DFT results

formula; space group; method; unscreened Drude plasma frequency ħω_p [eV]; minimum principal-axis bare plasma energy ħω_p,min [eV]; lowest plasmon frequency [eV]; plasmonic quality factor −ε1/ε2 at 633 nm; solar absorptance at zero transmittance [%]; visible transmittance T_vis at a film thickness of 10 nm [%]
BaCuIn; Pnma, No. 62; r2SCAN; 1.94; 1.88; 10.25; 0.11; 42; 25